At the r2SCAN + Boltzmann transport level, fcc Cu(110) under a thin melt-quenched TaN layer (layer of 44 atoms per nm², mean of 2 samples, 108 Å² surface cell) (remark: this method missed its lab check; a learned potential made the layer) shows a drift-momentum loss fraction 1 − p on electron scattering (specular = 0) of 0.988, a surface-scattering contribution to the resistivity–thickness product per surface, thick-film limit, averaged over current directions of 12.99 μΩ cm nm, a resistivity size-effect coefficient per surface, Δρ × t, thick-film limit, transport along [11̄0] of 12.66 μΩ cm nm and a resistivity size-effect coefficient per surface, Δρ × t, thick-film limit, transport along [001] of 13.33 μΩ cm nm.
At the PBEsol + spin-orbit coupling + Boltzmann transport level, bcc W(100) with one adsorbed H atom per cell (161 Å² surface cell) (remark: the same calculation in r2SCAN missed its lab check; the bare face reconstructs in this cell) shows a drift-momentum loss fraction 1 − p on electron scattering (specular = 0) of 0.494, a surface-scattering contribution to the resistivity–thickness product per surface, thick-film limit of 9.98 μΩ cm nm, an effective diffuse-scattering area per defect of 11.5 Å² and a Δ(ρt) relative to the clean surface, per defect per nm² of 2.31 μΩ cm nm.
According to r2SCAN + Boltzmann transport, H/CoSi₂(110) (fluorite structure, 1 adatom/cell) (periodic surface cell of 120 Å²) (remark: this method missed its lab check on pure metals; the bare face reconstructs in this cell) has a drift-momentum loss fraction 1 − p on electron scattering (specular = 0) of 0.473, a surface-scattering contribution to the resistivity–thickness product per surface, thick-film limit, averaged over current directions of 8.20 μΩ cm nm, a resistivity size-effect coefficient per surface, Δρ × t, thick-film limit, transport along [11̄0] of 6.40 μΩ cm nm, a resistivity size-effect coefficient per surface, Δρ × t, thick-film limit, transport along [001] of 10.06 μΩ cm nm, an effective diffuse-scattering area per defect of 20.7 Å² and a Δ(ρt) relative to the clean surface, per defect per nm² of 3.60 μΩ cm nm.
According to LAK + Boltzmann transport, Pnma Rh2Si(010) under a thin melt-quenched TiN layer (layer areal density 45 atoms/nm², average of 2 samples, 80 Å² in-plane cell) (remark: the same calculation in r2SCAN missed its lab check on pure metals; a learned potential made the layer; so thin a layer can crystallize, which makes the result depend on the cell; a wider cell would probably scatter more) has a drift-momentum loss fraction 1 − p on electron scattering (specular = 0) of 0.693, a surface-scattering contribution to the resistivity–thickness product per surface, thick-film limit, averaged over current directions of 16.60 μΩ cm nm, a resistivity size-effect coefficient per surface, Δρ × t, thick-film limit, transport along [100] of 22.28 μΩ cm nm and a resistivity size-effect coefficient per surface, Δρ × t, thick-film limit, transport along [001] of 10.91 μΩ cm nm.
According to PBEsol + Boltzmann transport, CsCl-type RhAl(100), Rh termination, smooth bare surface (primitive surface unit cell) (remark: the same calculation in r2SCAN missed its lab check on pure metals) has a drift-momentum loss fraction 1 − p on electron scattering (specular = 0) of 0.021, a surface-scattering contribution to the resistivity–thickness product per surface, thick-film limit of 0.87 μΩ cm nm, an unrelaxed 1 − p, with p the Fuchs specularity parameter (0 for specular reflection) of 0.023 and a resistivity size-effect coefficient per surface, Δρ × t, thick-film limit, diffuse limit (p = 0) of 41.00 μΩ cm nm.
At the LAK + Boltzmann transport level, Si-terminated C49 TiSi₂(010) with a flat, clean surface (terminated with the top layer 1.99 Å above the next ((Ti)) layer, (1×1) surface cell) (remark: the same calculation in r2SCAN missed its lab check on pure metals) shows a drift-momentum loss fraction 1 − p on electron scattering (specular = 0) of 0.066, a surface-scattering contribution to the resistivity–thickness product per surface, thick-film limit, averaged over current directions of 1.52 μΩ cm nm, a resistivity size-effect coefficient per surface, Δρ × t, thick-film limit, transport along [100] of 2.54 μΩ cm nm, a resistivity size-effect coefficient per surface, Δρ × t, thick-film limit, transport along [001] of 0.50 μΩ cm nm, an unrelaxed 1 − p, with p the Fuchs specularity parameter (0 for specular reflection) of 0.048 and a resistivity size-effect coefficient per surface, Δρ × t, thick-film limit, diffuse limit (p = 0) of 22.89 μΩ cm nm.
At the LAK + Boltzmann transport level, hcp Ru(0001) roughened by a compact island of about half a monolayer of its own atoms (periodic surface cell of 101 Å²) (remark: the same calculation in r2SCAN missed its lab check) shows a drift-momentum loss fraction 1 − p on electron scattering (specular = 0) of 0.699 and a surface-scattering contribution to the resistivity–thickness product per surface, thick-film limit of 5.01 μΩ cm nm.
At the r2SCAN + Boltzmann transport level, SiO₂/RuSi(110) interface with a thin melt-quenched SiO₂ layer on CsCl-type RuSi (layer areal density 37 atoms/nm², average of 2 samples, 96 Å² in-plane cell) (remark: this method missed its lab check on pure metals; a learned potential made the layer; a wider cell would probably scatter more) shows a drift-momentum loss fraction 1 − p on electron scattering (specular = 0) of 0.529, a surface-scattering contribution to the resistivity–thickness product per surface, thick-film limit, averaged over current directions of 17.36 μΩ cm nm, a resistivity size-effect coefficient per surface, Δρ × t, thick-film limit, transport along [001] of 14.46 μΩ cm nm and a resistivity size-effect coefficient per surface, Δρ × t, thick-film limit, transport along [11̄0] of 20.36 μΩ cm nm.
At the PBEsol + Boltzmann transport level, fcc Rh(100) with 0.25 ML of Rh adatoms on random lattice sites (average of 2 samples, 116 Å² surface supercell) (remark: the same calculation in r2SCAN missed its lab check) shows a drift-momentum loss fraction 1 − p on electron scattering (specular = 0) of 0.751 and a surface-scattering contribution to the resistivity–thickness product per surface, thick-film limit of 5.04 μΩ cm nm.
According to r2SCAN + Boltzmann transport, fcc Ir(111) with a single Ru adatom per supercell (periodic surface cell of 102 Å²) (remark: this method missed its lab check) has a drift-momentum loss fraction 1 − p on electron scattering (specular = 0) of 0.756, a surface-scattering contribution to the resistivity–thickness product per surface, thick-film limit of 4.43 μΩ cm nm, an effective diffuse-scattering area per defect of 25.7 Å² and a Δ(ρt) relative to the clean surface, per defect per nm² of 1.51 μΩ cm nm.
According to LAK + Boltzmann transport, Cu-terminated C2/m-CuAl(201̄) surface, atomically flat and clean (cut with its top layer 0.84 Å above the next (Al) layer, primitive surface cell, cell with β = 125°) (remark: the same calculation in r2SCAN missed its lab check on pure metals) has a drift-momentum loss fraction 1 − p on electron scattering (specular = 0) of 0.695, a surface-scattering contribution to the resistivity–thickness product per surface, thick-film limit, averaged over current directions of 16.79 μΩ cm nm, a resistivity size-effect coefficient per surface, Δρ × t, thick-film limit, transport along [010] of 8.39 μΩ cm nm, a resistivity size-effect coefficient per surface, Δρ × t, thick-film limit, transport along [102] of 25.12 μΩ cm nm, an unrelaxed 1 − p, with p the Fuchs specularity parameter (0 for specular reflection) of 0.691 and a resistivity size-effect coefficient per surface, Δρ × t, thick-film limit, diffuse limit (p = 0) of 24.17 μΩ cm nm.
According to PBEsol + Boltzmann transport, hcp Ru(11-20) under a thin melt-quenched TaN layer (layer of 45 atoms per nm², mean of 2 samples, 80 Å² surface cell) (remark: the same calculation in r2SCAN missed its lab check; a learned potential made the layer) has a drift-momentum loss fraction 1 − p on electron scattering (specular = 0) of 0.723, a surface-scattering contribution to the resistivity–thickness product per surface, thick-film limit, averaged over current directions of 5.59 μΩ cm nm, a resistivity size-effect coefficient per surface, Δρ × t, thick-film limit, transport along [0001] of 3.11 μΩ cm nm and a resistivity size-effect coefficient per surface, Δρ × t, thick-film limit, transport along [11̄00] of 8.08 μΩ cm nm.